Task: estimate the r2SCAN result for BaRhAl4Si2 (P4/mmm).
Answer: n(Ba 5p) per atom summed over filled states 5.9, occupied Ba 5p band center relative to the Fermi level -13.42 eV, n(Rh 4d) per atom summed over filled states 8.6, occupied Rh 4d band center relative to the Fermi level -3.18 eV, n(Al 3p) per atom summed over filled states 2.1 and occupied Al 3p band center relative to the Fermi level -3.87 eV

Q: What does r2SCAN+rVV10 give for Y4Cu3Bi8 (P-4m2, no. 115)?
A: The n(Bi 6p) per atom summed over filled states is 3.5 and the occupied Bi 6p band center relative to the Fermi level is -2.90 eV.